## monoclinic TiSn3Se8 (P2/m, No. 10)
r2SCAN+D3(BJ) results
average of the 6 shortest interatomic distances from the Ti site: 2.596 Å

## SnTi3S8 (C2/m)
r2SCAN+D3(BJ) results
average of the 6 shortest interatomic distances from the Ti site: 2.436 Å